Computed values

TaGe (P6<sub>3</sub>/mmc)
functional: PET-MAD-S 1.6 (machine-learned potential)
frequency of the lowest Γ-point optical mode (negative values denote imaginary frequencies): 15.74 cm⁻¹

rock-salt RbH (Fm-3m), +1.5% biaxial strain in the (001) plane
functional: vdW-DF-cx
frequency of the lowest Γ-point optical mode (negative values denote imaginary frequencies): 383.9 cm⁻¹

hexagonal Laves phase Cr<sub>2</sub>Ta, at 15 GPa
functional: DFT (PBEsol)
frequency of the lowest Γ-point optical mode (negative values denote imaginary frequencies): 91.93 cm⁻¹

Pd<sub>2</sub>CaAs<sub>2</sub> (I4/mmm), -1.5% biaxial strain in the (001) plane
functional: DFT (PBEsol)
frequency of the lowest Γ-point optical mode (negative values denote imaginary frequencies): 61.40 cm⁻¹

spinel zinc indate (Fd-3m)
functional: DFT-LDA
frequency of the lowest Γ-point optical mode (negative values denote imaginary frequencies): 69.86 cm⁻¹

BAlN<sub>2</sub> (P3m1)
functional: DFT-LDA
frequency of the lowest Γ-point optical mode (negative values denote imaginary frequencies): 306.9 cm⁻¹

SnPbK2I6 (P4/mmm, tetragonal)
functional: DFT (PBE)
frequency of the lowest Γ-point optical mode (negative values denote imaginary frequencies): -48.11 cm⁻¹

δ-titanium nitride, +1.5% biaxial strain in the (001) plane, other dimensions held
functional: MEAM (force field)
frequency of the lowest Γ-point optical mode (negative values denote imaginary frequencies): 421.3 cm⁻¹

L10 TiGa (P4/mmm), +1.2% uniaxial strain along [001]
functional: DFT (PBE)
frequency of the lowest Γ-point optical mode (negative values denote imaginary frequencies): 186.1 cm⁻¹

SnZnS2 (Cm)
functional: MACE-MPA-0+D3(BJ) (machine-learned potential)
remark: doubtful: it relaxed to a cell whose proportions differ from the given one's by over 8%
frequency of the lowest Γ-point optical mode (negative values denote imaginary frequencies): 85.71 cm⁻¹

ordered PbS<sub>0.5</sub>Se<sub>0.5</sub> (P4/mmm), +3% uniaxial strain along [001], other dimensions held
functional: TPSS
frequency of the lowest Γ-point optical mode (negative values denote imaginary frequencies): -61.08 cm⁻¹

SiGe (P21/m), +2% biaxial strain in the (001) plane
functional: Tersoff (force field)
frequency of the lowest Γ-point optical mode (negative values denote imaginary frequencies): 124.0 cm⁻¹